First-principles data

ordered AlP0.75As0.25 in Cm by PBE → volume 21 Å³/atom
Mg3GaP in Pm-3m by RPBE+SOC → density of states within about 0.2 eV of the Fermi level 0.519 states/eV per atom
ordered Ga0.5Al0.5Sb in P-4m2 by HSE06@PBE → calculated band gap 0.9 eV
HfZrNbN3 in P-3m1, +3% biaxial strain in the (0001) plane, other dimensions held by PBE → density of states within about 0.4 eV of the Fermi level 0.369 states/eV per atom
BaTeF6 in Fdd2, -2% uniaxial strain along [010] by r2SCAN → energy relative to the unstrained cell 2.032 meV/atom, uniaxial stress, positive in tension -1.698 GPa
titanium molybdenum nitride TiMo3N4 in P2/m, +1.6% biaxial strain in the (001) plane, other dimensions held by r2SCAN → density of states within about 0.2 eV of the Fermi level 0.444 states/eV per atom, energy relative to the unstrained cell 11.25 meV/atom, mean in-plane stress, positive in tension 11.35 GPa
chromium thallium silicide Cr4Tl13Si4 in Imm2 by PBE → lattice constant a 9.031 Å, lattice constant b 9.033 Å, lattice constant c 12.79 Å
AlB3N4 in P-6m2 by PBE+D3(BJ) (remark: doubtful) → energy of formation -0.5 eV/atom